[r²SCAN] fluorine solute at the Σ11[1-10](113) symmetrical tilt grain boundary in face-centered cubic rhodium, one solute per 0.84 nm² of boundary area (remark: only its sign was checked against measurements): Rice-Wang change in cleavage work per impurity atom (negative when embrittling), impurity at its minimum-energy site on either cleaved surface = -3.44 eV, change in work of separation per unit area (solute at its most stable site on either fracture surface) = -0.66 J/m²
[r²SCAN] NiAl (#221), Co diffusing by the vacancy mechanism, Ni sublattice, paired with V_Ni, rich limits at the elemental references or the onset of spontaneous vacancy formation, other compounds not considered (remark: this method missed its lab check; an upper bound; diffusion in real samples may be far faster): activation energy of diffusion with equilibrium vacancies, Ni-rich = 4.22 eV, activation energy of diffusion with equilibrium vacancies, Al-rich = 3.16 eV
[CCSD(T)//ωB97X-D3(BJ)] gas-phase dissociative ionization e⁻ + TeH(SiMe3) → Te(SiMe3) + H⁺ + 2 e⁻ (remark: not checked against measurements): 0 K thermochemical limit for the reaction = 16.34 eV
[r²SCAN+rVV10] amorphous HfO2 with 6.7×10¹⁴ OH/cm², reaction Hf(NO3)4 → Hf(NO3)3* + NO3*, simulation cell cross-section 1.19 nm² (remark: not checked against measurements; one patch of a glass that a learned potential made): reaction energy with the products still adsorbed, referenced to the separated reactants = -2.81 eV
[r²SCAN+rVV10] elemental Mo in bulk form (Im-3m), etch reaction Mo(s) + 3 Hacac(g) → Mo(acac)3(g) + 1.5 H2(g): energy of the overall reaction per atom removed = -0.93 eV
[r²SCAN+rVV10] Ru(0001) at a terrace loading of 4.0 F/nm², etch step *RuO3 + *F → RuO3F(g) (the Ru is an adatom, and takes F from the terrace), 1.01 nm^2 surface supercell (remark: not checked against measurements; other bonds change too; the path was followed in a higher electronic state): ΔE_rxn before desorption of the products = 0.27 eV
[ωB97X-D3(BJ)] gaseous ZrF4(NHMe2)⁻, doublet, anion of: (dimethylamine)tetrafluorozirconium (remark: the ion is at best metastable): net atomic charge of zirconium in the Hirshfeld scheme = 0.42 e, lowest F Hirshfeld atomic charge = -0.38 e, Hirshfeld charge of the most positive fluorine atom = -0.36 e, Hirshfeld charge on the dimethylamine ligand = 0.05 e, net Hirshfeld spin population at the Zr site = 0.82, lowest Hirshfeld spin population on a single F atom = 0.01
[ωB97M-V//r²SCAN+rVV10 with a CCSD(T) cluster correction] H-covered 4H-SiC(000-1) with bilayer steps, reaction SiH2Cl2(g) + H* → SiH2Cl* + HCl(g) (exchange with a surface group; the two bonds swap partners) at a surface Si atom at a step's edge, 2.62 nm² cell (remark: not checked against measurements; a higher saddle may lie on the way): Ea from the adsorbed state = 2.86 eV, apparent activation energy (TS relative to the separated reactants) = 2.43 eV, ΔE‡_rev (adsorbed products) = 1.79 eV, maximum uphill energy along the full pathway through desorption, from any state to any later one = 2.86 eV
[HISS] an interstitial O2 molecule in amorphous In-Ga-Zn oxide (In:Ga:Zn = 1:3:2), at a site beside a void where it rests at charge 0 as a triplet O2 molecule, with O bonded to no metal, and O bonded to no metal (remark: a learned potential made the glass; not checked against measurements, and a related check on crystals missed; one site in one model): correlation energy U including structural relaxation = 0.33 eV
[ωB97X-D3(BJ)] gaseous MgF⁻, singlet, anion of: magnesium monofluoride: r(Mg-F) = 1.847 Å
[ωB97M-V/SMD//B3LYP-D4] the aqueous cleavage of the Si-Si bond of Si(SiH3)2(OH)-SiH3 (a cluster model of silicon) by HF2⁻, no further explicit waters, etchant at 1 mol/L, associative path (remark: this method missed its lab check; with so few waters the separated reactants lie too high, so the etchant seems too reactive): largest free energy barrier at 25 °C measured from the reactants or any preceding minimum = 60.2 kJ mol⁻¹, base-10 logarithm of the per-bond Eyring rate in s⁻¹ at 25 °C and an etchant concentration of 1 mol L⁻¹ = 2.2, log_10 of the per-bond second-order Eyring rate constant (M⁻¹ s⁻¹) at 25 °C in the dilute limit = 2.2
[rev-vdW-DF2//r²SCAN+rVV10] clean p(2×2) Si(100) with tilted (buckled) surface dimers and adsorbed AsH3, coverage 0.85 per nm², reacted: split into AsH2 (on Si) and H (on Si), 1 As-H bond opened (remark: the same calculation in r2SCAN+rVV10 missed its lab check; other products may be lower): reactive chemisorption energy, gas-phase reference (negative = exothermic) = -2.02 eV
[ωB97M-V//PBE0-D3(BJ)] gas-phase reaction ZnMe2 + H2S → ZnMe(SH) + CH4 (remark: not checked against measurements; the barrier from the reactants' complex may be much higher): Δ‡H (one step, 298 K, from separated reactants) = 84.1 kJ mol⁻¹, one-step Gibbs free energy barrier at 298 K and 1 bar relative to the separated reactants = 122 kJ mol⁻¹, one-step Gibbs free energy barrier at 500 K and 1 bar relative to the separated reactants = 148 kJ mol⁻¹, one-step Gibbs free energy barrier at 700 K and 1 bar relative to the separated reactants = 174 kJ mol⁻¹
[transition-state theory on HSE06-D3(BJ)//r²SCAN+rVV10] hydroxylated m-ZrO2(-111) with 4.5 bridging OH/nm², H2O adsorbed on a full inhibitor layer of bis(dimethylamino)dimethylsilane (bound by SiMe2(NMe2)2 + H* → SiC4H12N* + C2H7N; 2.3 per nm²), simulation cell cross-section 1.33 nm² (remark: r2SCAN+rVV10 missed its lab check on layers' densities and losses): activation energy for molecular desorption from the Arrhenius equation at 250 °C = 0.85 eV, log10 of the first-order rate constant for molecular desorption in s⁻¹ at 150 °C = 6.5, log10 of the first-order rate constant for molecular desorption in s⁻¹ at 250 °C = 8.5, log10 of the first-order rate constant for molecular desorption in s⁻¹ at 350 °C = 9.8, log10 of the first-order rate constant for molecular desorption in s⁻¹ at 450 °C = 10.7
[B3LYP-D4/C-PCM] the transition state in the aqueous cleavage of the Ge-Si bond of GeH(GeH3)(SiH3)-SiH3 (a cluster model of SiGe) by HF2⁻, 3 further explicit waters, etchant at 1 mol/L, direct path with no adduct; at this point: Si-F forms, Ge-F forms, Ge-Si breaks and H transfer: r(Ge–Si_leaving) = 3.373 Å, magnitude of the unstable-mode frequency = 495 1/cm, length of the forming Ge–F bond = 1.897 Å, angle between the incoming and leaving groups at the reaction center = 160 deg
[PBEsol ΔSCF on r²SCAN+rVV10 geometries] amorphous SiO2 with 4.1 Si-CH3 per nm², Hf atom (in a molecule with no bond to the surface; bonded to 4 N) of intact adsorbed Hf(NEtMe)4, coverage 0.69 per nm² (remark: its lab check passed, but had no case like this; one small patch, and a learned potential made the glass; its calibration, in a metal, may not carry over; less sure for a transition metal in a compound): Hf 4f7/2 core-level binding energy (CLBE, from the surface's pre-adsorption vacuum level, aligned to one measured peak) = 19.19 eV
[HSE] β-Si3N4, point defect N(i), charge -2, spin 1/2, about C1 symmetry, nucleus: N with 3 Si at 1.70 to 1.86 Å, 2.07 Å from the atom with the most spin (remark: this charge is never the stable one): ¹⁴N HFC principal value Aii (lowest in magnitude) = -7.69 MHz, principal component of A(¹⁴N) with the second-largest magnitude = -7.97 MHz, largest-magnitude principal value of the ¹⁴N hyperfine tensor = 50.7 MHz, core-polarization contribution to the ¹⁴N isotropic hyperfine coupling constant = -20.0 MHz
[HSE06 on r²SCAN geometries] amorphous In-Ga-Zn oxide (In:Ga:Zn = 10:1:1), O atom (bonded to 2 In and 1 Ga; 1.91 Å from the defect) at interstitial H (charge +1; as a hydroxyl; nearest metals In at 2.5 Å, In at 2.7 Å, Ga at 2.7 Å, In at 2.8 Å and In at 2.9 Å) (remark: such values missed their lab check; a learned potential made the glass; includes a lasting rearrangement of the glass): electric quadrupole coupling constant C_Q of the O-17 nucleus = 5.07 MHz
[r²SCAN+rVV10] Pt on Mo's site beside an adatom of H in free-standing monolayer 2H-MoS2 (remark: such values missed their lab check): double donor level (+2/+1) above Ev = -0.59 eV, double donor level (+2/+1) below Ec = 2.36 eV, ε(+2/+1) − E_vac = -6.75 eV, donor level (+1/0) above Ev = 0.46 eV, donor level (+1/0) below Ec = 1.31 eV, ε(+1/0) − E_vac = -5.70 eV
[PBE0-D3(BJ)//ωB97X-D3(BJ)] gaseous InMe2(acac), name: (acetylacetonato)dimethylindium (remark: not checked against measurements): vertical ionization potential = 8.14 eV, first adiabatic ionization energy = 7.81 eV, adiabatic electron affinity Eea = 0.25 eV, vertical electron detachment energy of the anion = 0.67 eV
[LDA] monoclinic P21/c HfO2 with 12.5% cation-site Gd doping and 3.12% of O sites vacant for charge compensation, εxx = εyy = -2% referred to the polar phase's (001) plane, this phase's own lowest-energy orientation, one SQS realization, Hf28Gd4O62 (remark: not checked against measurements): shortest lattice parameter of the pseudocubic cell = 4.923 Å, length of the middle pseudocubic axis = 5.094 Å, longest pseudocubic lattice parameter = 5.345 Å
[optB88-vdW//rev-vdW-DF2] splitting of adsorbed SiN into nitrogen and silicon adatoms on the CoSi(100) face with a mixed cobalt and silicon termination (remark: the same calculation in rev-vdW-DF2 missed its lab check; the saddle has no imaginary mode on a rigid slab): barrier height from the adsorbed reactant to the transition state = 0.92 eV
[PBEsol on r²SCAN geometries] Ta4N3 (#139), point defect Al(N), ordered alloy, lowest-energy inequivalent site (remark: not checked against measurements): dissolution energy of Al with bulk Al and N2 as reference states = 7.95 eV
[PBEsol on HSE06 geometries] amorphous Al2O3 on β-Ga2O3(-201), O vacancy with added H (charge +3; 4.6 Å into the β-Ga2O3 from the interface; nearest its centre are H at 0.0 Å, O at 1.1 Å and O at 1.4 Å) in a stack (remark: atoms' shifts narrowly missed their lab check; one small model of the interface; the glass has partly ordered; includes a wider rearrangement of the stack; atoms move off their sites; the passivant doesn't stay bonded at the defect): initial-state Ga 2p binding energy shift due to the defect, for a single atom 2.6 Å from the defect centre = 0.63 eV, defect-induced O 1s BE shift without final-state effects (one atom 2.6 Å from the defect center, lower signed value of the 2 site types there) = 0.51 eV, defect-induced O 1s core-level binding energy shift (initial-state approximation, mean of 2 atoms at 2.6 Å from the defect centre, higher-valued of 2 groups there) = 0.67 eV, defect-induced ΔEB(O 1s) (initial state, averaged over 2 atoms 3.3 Å from the defect center) = 0.52 eV, defect-induced ΔEB(O 1s) (initial state, averaged over 2 atoms 3.4 Å from the defect center) = 0.45 eV